DFT results

1. AuSn2 (Pbca), (100) surface, ending in Au over Sn: DFT (r2SCAN) surface energy 0.81 J m-2
2. orthorhombic La1 O12 Y7(011) surface (I2_12_12_1), O termination above YO, from the bulk band edges: DFT (r2SCAN) ionization potential 4.87 eV